First-principles data

A-type yttrium oxide
functional: PBE
elastic stiffness c33: 171.0 GPa
elastic stiffness c44: 77.20 GPa

Mg2PI [R3m]
functional: PBE+D3(BJ)
elastic stiffness c33: 36.56 GPa
elastic stiffness c44: 5.73 GPa

BaAl2Te4 [I422]
functional: PBEsol
elastic stiffness c33: 63.15 GPa
elastic stiffness c44: 18.81 GPa
Poisson's ratio (Hill): 0.247
polycrystalline longitudinal sound velocity: 3.096 km/s
aggregate shear-wave velocity VS: 1.796 km/s
Debye temperature from elastic constants: 183.2 K

trigonal CdSiMoO6 [P312]
functional: BLYP
elastic stiffness c33: 127.7 GPa
elastic stiffness c44: 32.41 GPa
Poisson's ratio (Hill): 0.326
polycrystalline longitudinal sound velocity: 5.944 km/s
aggregate shear-wave velocity VS: 3.018 km/s
Debye temperature from elastic constants: 438.6 K

tetragonal Sc2AlN3 [P4/mmm]
functional: r2SCAN
elastic stiffness c33: 414.6 GPa
elastic stiffness c44: 200.1 GPa
Poisson's ratio (Hill): 0.188
polycrystalline longitudinal sound velocity: 10.42 km/s
aggregate shear-wave velocity VS: 6.458 km/s
Debye temperature from elastic constants: 968.5 K

trigonal In2AlP2As [P3m1], constrained to the In2GaP2As lattice
functional: PBEsol
elastic stiffness c33: 130.7 GPa
elastic stiffness c44: 28.55 GPa
Poisson's ratio (Hill): 0.290
polycrystalline longitudinal sound velocity: 5.031 km/s
aggregate shear-wave velocity VS: 2.734 km/s
Debye temperature from elastic constants: 312.6 K

tetragonal Sn2PbSi [P-4m2]
functional: LDA
elastic stiffness c33: 76.62 GPa
elastic stiffness c44: 33.94 GPa
Poisson's ratio (Hill): 0.264
polycrystalline longitudinal sound velocity: 3.646 km/s
aggregate shear-wave velocity VS: 2.065 km/s
Debye temperature from elastic constants: 219.8 K

tetragonal sodium lanthanum titanate (NaLaTi2O6) [P4/mmm]
functional: PBEsol
elastic stiffness c33: 342.0 GPa
elastic stiffness c44: 84.54 GPa

rhombohedral W3CP2 [R32]
functional: r2SCAN
elastic stiffness c33: 563.0 GPa
elastic stiffness c44: 191.7 GPa

hexagonal HfNb3C2N2 [P-6m2], constrained to the TiNb3C2N2 lattice
functional: PBE
elastic stiffness c33: 680.0 GPa
elastic stiffness c44: 121.2 GPa

rhombohedral Al2PBr [R3m], constrained to the Ga2PBr lattice
functional: PBE+D3(BJ)
elastic stiffness c33: 26.84 GPa
elastic stiffness c44: 4.94 GPa
Poisson's ratio (Hill): 0.289

In2GaN3 [I4/mmm]
functional: PBEsol
elastic stiffness c33: 286.4 GPa
elastic stiffness c44: 133.1 GPa
Poisson's ratio (Hill): 0.252
polycrystalline longitudinal sound velocity: 6.374 km/s
aggregate shear-wave velocity VS: 3.669 km/s
Debye temperature from elastic constants: 535.0 K

SrAs2O6 [P-31m]
functional: PBEsol
elastic stiffness c33: 149.8 GPa
elastic stiffness c44: 47.88 GPa
Poisson's ratio (Hill): 0.281
polycrystalline longitudinal sound velocity: 6.435 km/s
aggregate shear-wave velocity VS: 3.551 km/s
Debye temperature from elastic constants: 506.7 K

Cd3SSe2 [I-4m2]
functional: r2SCAN
elastic stiffness c33: 66.57 GPa
elastic stiffness c44: 23.47 GPa
Poisson's ratio (Hill): 0.368
polycrystalline longitudinal sound velocity: 3.800 km/s
aggregate shear-wave velocity VS: 1.734 km/s
Debye temperature from elastic constants: 192.7 K

rhombohedral Zr5Al2C3 [R-3m]
functional: PBEsol
elastic stiffness c33: 250.3 GPa
elastic stiffness c44: 99.72 GPa

YH2Cl [P6/mmm]
functional: PBE
elastic stiffness c33: 214.9 GPa
elastic stiffness c44: 4.72 GPa
Poisson's ratio (Hill): 0.313